{"formula": "α-alumina", "case": "As_Al, charge +1, spin 1/2, about C3 symmetry, nucleus: Al with 6 O at 1.85 to 1.97 Å, 3.54 Å from the atom with the most spin, mean of 3 alike", "xc": "PBEsol on HSE06 geometries", "remark": "this charge is never the stable one; the isotropic part lacks core polarization", "²⁷Al isotropic hyperfine coupling constant [MHz]": 3.84, "b(²⁷Al) = (A∥ − A_iso)/2 [MHz]": 0.62}
{"formula": "wurtzite aluminum nitride", "sg": "P6_3mc", "case": "C_Al, charge 0, spin 1/2, about Cs symmetry, nucleus: Al with 4 N at 1.87 to 2.00 Å, 3.08 Å from the atom with the most spin, mean of 2 alike", "xc": "DD-PBE0 on HSE06 geometries", "remark": "the isotropic part lacks core polarization", "²⁷Al isotropic hyperfine coupling constant [MHz]": 20.2, "b(²⁷Al) = (A∥ − A_iso)/2 [MHz]": 1.67}